Computed values

formula, system, theory, remark, result
clean W(110), "reaction [C2H6N]* + HfI4 → I* + [C2H6N]HfI3 at a full inhibitor layer of bis(dimethylamino)dimethylsilane (bound by SiMe2(NMe2)2 → SiC4H12N* + C2H6N*; 1.3 per nm²), surface cell area 1.48 nm², p = 10 Pa", transition-state theory on rev-vdW-DF2//r2SCAN+rVV10, not checked against measurements; an unconfirmed saddle; with estimated vibrations, "log k (base 10, k in s⁻¹) for the surface reaction from the adsorbed state at 250 °C 4.8; log10 of the reactive sticking coefficient at 250 °C -9.2"
disordered RuO₂ on Ru(0001) with an OH density of 3.8 nm⁻² (ruthenium native-oxide model), "reaction O-H* + Mo(NtBu)2(NMe2)2 → O-Mo(NtBu)(NHtBu)(NMe2)2* (Mo(NtBu)2(NMe2)2 = bis(tert-butylimido)bis(dimethylamido)molybdenum), simulation cell cross-section 1.57 nm²", RPBE//r2SCAN+rVV10, r2SCAN+rVV10 missed its lab check on barriers; a structure isn't fully relaxed; its electronic state is in doubt; one patch of a glass that a learned potential made, apparent barrier (transition state vs. separated reactants) 0.87 eV
"amorphous MoO₃ slab with a surface OH density of 4.1 per nm², modeling the native oxide on molybdenum", "tricarbonyl(trimethylenemethane)ruthenium adsorbed on a full inhibitor layer of aniline (bound by aniline + OH* → C6H6N* + H2O; 2.7 per nm²), less one molecule per cell,, simulation cell cross-section 1.46 nm²", optB88-vdW//r2SCAN+rVV10, not checked against measurements; one patch of a glass that a learned potential made, "adsorption energy of the intact molecule, negative when bound -1.22 eV"
wurtzite CoO(0001) with 5.7 bridging OH per nm² (a model of cobalt's native oxide), "bis(ethylcyclopentadienyl)ruthenium adsorbed on a full inhibitor layer of 3-hexyne (bound by hexyne + H* → C6H11*; 2.8 per nm²), 1.40 nm² cell, gas at 10 Pa", transition-state theory on rev-vdW-DF2//r2SCAN+rVV10, not checked against measurements; this method nearly closes the oxide's gap; with estimated vibrations, "log10 of the equilibrium site occupancy (fraction of sites) by the intact molecule at 250 °C, neglecting reactions -9.6"
clean Ru(0001), "reaction Hf(NMe2)4 → Hf(NMe2)3* + NMe2* (Hf(NMe2)4 = tetrakis(dimethylamido)hafnium) at a full inhibitor layer of p-toluidine (bound by toluidine → C7H8N* + ½ H2; 1.9 per nm²), surface cell area 1.57 nm², p = 10 Pa", transition-state theory on optB88-vdW//r2SCAN+rVV10, "not checked against measurements; from a constrained structure, not a true saddle; the inhibitors move aside, over an unknown barrier; with estimated vibrations", "log k (base 10, k in s⁻¹) for the surface reaction from the adsorbed state at 250 °C -5.6"
Si(100)-(2×1) surface with one NH₂ and one H per dimer and all NH₂ groups aligned on one side of the row, "reaction N-H* + HfCp(NMe2)3 → N-Hf(NMe2)3* + CpH (HfCp(NMe2)3 = (cyclopentadienyl)tris(dimethylamido)hafnium), surface cell area 1.18 nm², p = 10 Pa", transition-state theory on HSE06-D3(BJ)//r2SCAN+rVV10, r2SCAN+rVV10 missed its lab check on sticking probabilities; a higher saddle may lie on the way; crowded by its periodic images; with estimated vibrations, "log k (base 10, k in s⁻¹) for the surface reaction from the adsorbed state at 250 °C -4.1"
clean Mo(110), "Si(NCO)4 adsorbed on a full inhibitor layer of butanethiol (bound by BuSH → C4H9S* + ½ H2; 5.9 per nm²), less one molecule per cell,, simulation cell cross-section 1.54 nm²", optB88-vdW//r2SCAN+rVV10, not checked against measurements, "adsorption energy of the intact molecule, negative when bound -0.72 eV"
amorphous Si₃N₄ with 4.3 NH₂ and 4.3 NH per 100 Å² of surface, "reaction N-H* + HfCl4 → N-HfCl3* + HCl at a full inhibitor layer of (3-aminopropyl)triethoxysilane (bound by APTES → SiC9H22NO3* + H*; 1.7 per nm²), less one molecule per cell,, surface cell area 1.16 nm², p = 10 Pa", transition-state theory on r2SCAN+rVV10, not checked against measurements; an unconfirmed saddle; its edge-sharing tetrahedra may be unusually reactive; one patch of a glass that a learned potential made; the separated products may be too high; the slab has a lower form; with estimated vibrations, "log10 of the net rate per site in s⁻¹ at 150 °C, ignoring competing reactions 0.1; log10 of the net rate per site in s⁻¹ at 250 °C, ignoring competing reactions 3.2; log10 of the net rate per site in s⁻¹ at 350 °C, ignoring competing reactions 4.1"
clean Cu(100), "reaction [C6H6N]* + MoCl5 → Cl* + [C6H6N]MoCl4* at a full inhibitor layer of aniline (bound by aniline → C6H6N* + ½ H2; 3.9 per nm²), surface cell area 1.01 nm², p = 10 Pa", transition-state theory on rev-vdW-DF2//r2SCAN+rVV10, "not checked against measurements; from a constrained structure, not a true saddle; the top may be a constrained point on the way into the layer; with estimated vibrations", log10 of the backward rate constant (s⁻¹) at 400 °C -3.9; log10 of the reactive sticking coefficient at 400 °C -11.5
"Si(100)-(2×1), with one OH and one H on each dimer, and every OH on the same side of the row versus amorphous SiO2 with 4.1 OH per nm²", "initial uptake of tricarbonyl(trimethylenemethane)ruthenium with no inhibitor, precursor at 10 Pa", transition-state theory on ωB97M-V//r2SCAN+rVV10 (no better than guessing on published processes), "r2SCAN+rVV10 missed its lab check on sticking probabilities; first steps on ideal surfaces, not a film's selectivity; one patch of a glass that a learned potential made; the limits are for a further step that takes 1 s or no time; the reference surface relaxed to a lower form; the slab has a lower form; this approach missed its lab check on selectivity", lower limit of log10 of the uptake rate on hydroxylated Si over that on SiO2 (350 °C) -7.1; upper limit of log10 of the uptake rate on hydroxylated Si over that on SiO2 (350 °C) -1.6
OH-terminated amorphous HfO₂ (6.7 OH nm⁻²), "reaction MoOCl4 → MoOCl3* + Cl*, surface cell area 1.19 nm², p = 10 Pa", transition-state theory on optB88-vdW//r2SCAN+rVV10, "r2SCAN+rVV10 missed its lab check on sticking probabilities; a lower path may exist; a proton moves first, over the path's highest saddle; includes a rearrangement of the surface; one patch of a glass that a learned potential made; other bonds change too", "Arrhenius activation energy of the reaction from the adsorbed state at 250 °C 0.39 eV; log k (base 10, k in s⁻¹) for the surface reaction from the adsorbed state at 250 °C 8.4"
α-cristobalite SiO₂(101) slab terminated with OCH₃ at 4.9 groups/nm², "tricarbonyl(trimethylenemethane)ruthenium adsorbed, simulation cell cross-section 1.63 nm²", transition-state theory on optB88-vdW//r2SCAN+rVV10, not checked against measurements, "Arrhenius activation energy for molecular desorption (250 °C) 0.55 eV; 150 °C rate constant for desorption as the intact molecule, as log10(k/s⁻¹) 10.3; 250 °C rate constant for desorption as the intact molecule, as log10(k/s⁻¹) 11.6; 350 °C rate constant for desorption as the intact molecule, as log10(k/s⁻¹) 12.4; 450 °C rate constant for desorption as the intact molecule, as log10(k/s⁻¹) 13.0"